tetragonal Al2AsSb in P-4m2 was studied in mBJ, where its harmonic average of the effective mass of holes over crystal directions equals 0.258 m_0.
Within DFT (PBEsol), Ni3Hg2Ga in P4/mmm (on the lattice of Ni3Zn2Ga) is found to have a mean density of states in a window of roughly ±0.2 eV centred on EF of 0.425 states/eV per atom.
Within PBE+D3(BJ), tetragonal PbZrO2Br2 in P4mm is found to have an electron effective mass m* of 1.22 m_0.
Within PET-OMat-S (machine-learned potential), tetragonal Pt3Ni3Pb2 in P-4m2 (remark: without LO-TO splitting) is found to have an ω_max(Γ) of 177 cm-1.
Within r2SCAN meta-GGA, orthorhombic CdZn2O3 in Imm2 ((001) plane strained biaxially by -0.75%) is found to have a volume of 13 Å^3/atom.
SnSi3Ge4 in Amm2 (+2.4% uniaxial strain along [010], other dimensions held) was studied in DFT (PBEsol), where its energy difference ΔE with respect to the unstrained lattice equals 5.249 meV atom⁻¹ and its uniaxial normal stress (compression negative) equals 3.102 GPa.
Within r2SCAN meta-GGA, orthorhombic Re3C in Cmcm is found to have a volume of 12 Å^3/atom.
Within r2SCAN meta-GGA, monoclinic La2ScAlO6 in C2/m ((100) plane strained biaxially by -1.5%) (remark: doubtful) is found to have a harmonic average of the effective mass of holes over crystal directions of 1.444 m_0.
trigonal CoPdPt in P3m1 was studied in EAM (force field) (remark: without LO-TO splitting), where its ω_max(Γ) equals 248 cm-1.
Within DFT (PBEsol), trigonal Mo4Cr2CN5 in P3m1 is found to have a mean density of states in a window of roughly ±0.4 eV centred on EF of 0.542 states/eV per atom.
trigonal CdZnSSe in P3m1 (+3.6% strain along [0001], no Poisson relaxation) was studied in Stillinger-Weber (force field) (remark: without LO-TO splitting), where its ω_max(Γ) equals 412 cm-1.
Within PBE+U, orthorhombic Li2Gd2SiGe in Pmmn is found to have a volume of 21 Å^3/atom.
Within DFT-LDA, monoclinic GaAlNP in Cm ((010) plane strained biaxially by -3%) is found to have an electron effective mass m* of 0.20 m_0.
Within DFT-LDA, orthorhombic Cd6S3SeTe2 in Pmm2 is found to have a calculated band gap of 0.4 eV.
Within DFT-LDA, trigonal Pb3Ta3C4Ge2 in P3m1 is found to have a mean density of states in a window of roughly ±0.4 eV centred on EF of 0.449 states/eV per atom.
Within DFT-LDA, Ge4Si in C2/m is found to have a volume of 21 Å^3/atom.